Compound	Symmetry	System	Theory	Remark	Result
CuN$_2$S$_2$Y$_3$	#115	-	DFT (PBEsol)	-	hole effective mass m$_h$* harmonically averaged over directions 0.878 m0; isotropic shear modulus μ (Hill approximation) 9.17 GPa; Hill-averaged Young's modulus 26.59 GPa; second-order elastic constant C$_{11}$ 133.1 GPa; second-order elastic constant C$_{12}$ 70.65 GPa
vacancy-ordered double perovskite Rb2TeBr6	Fm-3m	on the lattice of Cs2TeBr6	DFT (PBEsol)	-	hole effective mass m$_h$* harmonically averaged over directions 1.592 m0
YTaN2O	Pmc21	-	HLE17	doubtful	hole effective mass m$_h$* harmonically averaged over directions 0.753 m0
Be2CuScTe4	I-42m	-	DFT (PBEsol)	-	hole effective mass m$_h$* harmonically averaged over directions 0.667 m0; isotropic shear modulus μ (Hill approximation) 16.32 GPa; Hill-averaged Young's modulus 44.49 GPa; second-order elastic constant C$_{11}$ 66.10 GPa; second-order elastic constant C$_{12}$ 41.54 GPa
Na8Se3O	Pm-3m	-	DFT (PBEsol)	doubtful	hole effective mass m$_h$* harmonically averaged over directions 1.293 m0
Al4AsP3	P3m1	-	DFT-LDA	-	hole effective mass m$_h$* harmonically averaged over directions 0.361 m0; isotropic shear modulus μ (Hill approximation) 44.12 GPa; Hill-averaged Young's modulus 113.1 GPa; second-order elastic constant C$_{11}$ 151.8 GPa; second-order elastic constant C$_{12}$ 60.43 GPa
Cd$_2$MgSe$_6$Zn$_3$	#156	-	r²SCAN+D3(BJ)-ATM	-	hole effective mass m$_h$* harmonically averaged over directions 0.419 m0
ordered PbSe$_{0.2}$Te$_{0.8}$	#166	-	r2SCAN meta-GGA	doubtful	hole effective mass m$_h$* harmonically averaged over directions 0.134 m0
AgInSiTe$_4$	#82	-	DFT (PBEsol)	-	hole effective mass m$_h$* harmonically averaged over directions 0.203 m0; isotropic shear modulus μ (Hill approximation) 17.78 GPa; Hill-averaged Young's modulus 45.10 GPa; second-order elastic constant C$_{11}$ 49.27 GPa; second-order elastic constant C$_{12}$ 27.43 GPa
LiLuSeTe	#156	-	r²SCAN+rVV10	-	hole effective mass m$_h$* harmonically averaged over directions 0.349 m0
Ba$_2$O$_4$Pd	#65	-	r²SCAN+D3(BJ)	-	hole effective mass m$_h$* harmonically averaged over directions 1.163 m0
NbO$_5$V	#129	-	BEEF-vdW	-	hole effective mass m$_h$* harmonically averaged over directions 3.391 m0
As$_2$MgO$_6$	#12	-	DFT (PBEsol)	-	hole effective mass m$_h$* harmonically averaged over directions 2.933 m0; isotropic shear modulus μ (Hill approximation) 36.15 GPa; Hill-averaged Young's modulus 87.94 GPa; Voigt-Reuss-Hill Poisson ratio ν$_{VRH}$ 0.216; longitudinal acoustic velocity (polycrystalline average) 4.996 km/s
Li2PdH6	Fm-3m	-	DFT-LDA	-	hole effective mass m$_h$* harmonically averaged over directions 0.505 m0; isotropic shear modulus μ (Hill approximation) 28.48 GPa; Hill-averaged Young's modulus 67.98 GPa; second-order elastic constant C$_{11}$ 66.92 GPa; second-order elastic constant C$_{12}$ 22.00 GPa
GeN$_4$Y$_2$Zn	#82	-	r2SCAN meta-GGA	-	hole effective mass m$_h$* harmonically averaged over directions 2.094 m0
ordered WSe$_{0.25}$Te$_{1.75}$	#8	-	rVV10	doubtful	hole effective mass m$_h$* harmonically averaged over directions 1.347 m0
AcN$_4$PZn$_2$	#121	-	PBEsol+SOC	-	hole effective mass m$_h$* harmonically averaged over directions 0.759 m0
NaSTl	#129	-	DFT-LDA	-	hole effective mass m$_h$* harmonically averaged over directions 1.354 m0
O$_4$Zn$_2$Zr	#74	-	vdW-DF	-	hole effective mass m$_h$* harmonically averaged over directions 1.481 m0
ordered InP$_{0.4}$As$_{0.6}$	#8	-	r²SCAN+D3(BJ)-ATM	-	hole effective mass m$_h$* harmonically averaged over directions 0.094 m0
AlN$_2$Y	#156	-	SCAN	-	hole effective mass m$_h$* harmonically averaged over directions 1.803 m0
BaCaS$_4$Si	#11	-	DFT (PBEsol)	-	hole effective mass m$_h$* harmonically averaged over directions 0.811 m0; highest zone-center phonon frequency of the computed cell 554.2 1/cm
PdTl2Br6	Fm-3m	-	DFT (PBEsol)	doubtful: the gap is so narrow that the bands may be inverted	hole effective mass m$_h$* harmonically averaged over directions 1.035 m0
Be2PAt	I-42d	-	DFT (PBEsol)	-	hole effective mass m$_h$* harmonically averaged over directions 0.303 m0; isotropic shear modulus μ (Hill approximation) 35.22 GPa; Hill-averaged Young's modulus 87.37 GPa; second-order elastic constant C$_{11}$ 87.88 GPa; second-order elastic constant C$_{12}$ 32.18 GPa
CuGa$_3$P$_2$S$_2$	#115	-	DFT (PBEsol)	-	hole effective mass m$_h$* harmonically averaged over directions 0.317 m0; isotropic shear modulus μ (Hill approximation) 43.88 GPa; Hill-averaged Young's modulus 112.5 GPa; second-order elastic constant C$_{11}$ 157.2 GPa; second-order elastic constant C$_{12}$ 35.97 GPa
ordered Mg$_{0.5}$Cd$_{0.5}$Ga$_2$O$_4$	#216	-	DFT-LDA	doubtful	hole effective mass m$_h$* harmonically averaged over directions 2.719 m0
F$_4$FeLi	#65	-	MS1	-	hole effective mass m$_h$* harmonically averaged over directions 1.964 m0; maximum local spin moment 4.264 μ_B
ordered BaSe$_{0.25}$S$_{0.5}$Te$_{0.25}$	#47	-	DFT (PBEsol)	-	hole effective mass m$_h$* harmonically averaged over directions 0.435 m0; isotropic shear modulus μ (Hill approximation) 22.59 GPa; Hill-averaged Young's modulus 57.04 GPa; highest zone-center phonon frequency of the computed cell 192.0 1/cm; enthalpy of mixing ΔH$_{mix}$ from the Pmmm end members Ba$_4$Se$_3$Te and Ba$_4$S$_3$Te 15.83 meV atom⁻¹; Voigt-Reuss-Hill Poisson ratio ν$_{VRH}$ 0.262
AsCd$_2$ClI$_2$Mg	#6	-	BEEF-vdW	doubtful	hole effective mass m$_h$* harmonically averaged over directions 0.372 m0
Li2AgPO4	I-42m	-	mBJ	doubtful	hole effective mass m$_h$* harmonically averaged over directions 2.198 m0
BiCsF$_6$Hg	#143	-	r2SCAN meta-GGA	-	hole effective mass m$_h$* harmonically averaged over directions 2.338 m0; second-order elastic constant C$_{11}$ 73.95 GPa; second-order elastic constant C$_{12}$ 41.97 GPa; second-order elastic constant C$_{13}$ 36.97 GPa; second-order elastic constant C$_{33}$ 114.7 GPa
Cs$_4$F$_5$In	#79	-	DFT (PBEsol)	-	hole effective mass m$_h$* harmonically averaged over directions 2.346 m0